Calculated properties

HISS+SOC gives TaRuN2 (Pmm2) a mean density of states in a window of roughly ±0.2 eV centred on EF of 0.194 states/eV per atom and a mean Fermi speed of 5.393 10⁵ m/s.

HSE12s predicts that Ti4AsN2S (P-6m2) has a calculated bandgap of 0.00 eV.

PBEsol gives Ca4GeSe5 (I4) (remark: doubtful) an average electron effective mass of 0.41 mₑ.

r²SCAN gives wurtzite AlAs (P63mc) (+1.2% uniaxial strain along [0001]) a calculated bandgap of 2.03 eV. Experiment gives unstrained AlAs (zincblende, F-43m) a band gap of 2.15 eV (300 K, indirect).